[PBEsol] Sn2SbCl (P-6m2): bulk modulus = 40 GPa
[PBE] zinc-blende GaAs (F-43m): bulk modulus = 61 GPa; vs experiment: bulk modulus = 74.8 GPa (zincblende)
[Tersoff (force field)] Ge5 Si7 (Cm): bulk modulus = 88 GPa
[rigid-ion Morse (force field)] Ca2 O6 Sn1 Ti1 (Pmm2) (remark: doubtful): bulk modulus = 167 GPa
[MACE-MPA-0 (machine-learned potential)] As3 In4 P1 (P-43m): bulk modulus = 57 GPa
[MACE-MPA-0 (machine-learned potential)] Co1 Ge4 Ni2 Pd1 (Pm): bulk modulus = 128 GPa
[SevenNet-l3i5 (machine-learned potential)] Al1 N2 Ta1 (P-3m1): bulk modulus = 284 GPa
[PET-MAD-S 1.6 (machine-learned potential)] Ba2 F3 N3 Sn2 (Cm): bulk modulus = 76 GPa
[MACE-MPA-0 (machine-learned potential)] Hf1 N7 Nb5 Ta1 (Cm): bulk modulus = 298 GPa
[RPBE+D3] WZ aluminium arsenide: bulk modulus = 71 GPa; vs experiment: AlAs (zincblende, F-43m): bulk modulus = 77 GPa
[GFN1-xTB (tight binding)] Ge1 Si1 (Imm2): bulk modulus = 77 GPa
[rigid-ion Morse (force field)] ZnO (R-3m), on the lattice of NiO: bulk modulus = 175 GPa; vs experiment: unstrained ZnO (wurtzite, P63mc): bulk modulus = 142.56 GPa (single crystal, 298 K, adiabatic, Hill average, ultrasonic pulse)